Computed values

At the PBEsol on HSE06 geometries level, substitutional gold on the hafnium site (AuHf) in monoclinic HfO$_{2}$ (charge 0, spin 1/2, about C1 symmetry, nucleus: Hf with 7 O at 2.04 to 2.25 Å, 3.49 Å from the atom with the most spin) (remark: this charge is never the stable one; the isotropic part lacks core polarization) shows an isotropic hyperfine coupling constant of ¹⁷⁷Hf of -6.70 MHz and a ¹⁷⁷Hf anisotropic hyperfine parameter b (A∥ = a + 2b) of 0.38 MHz.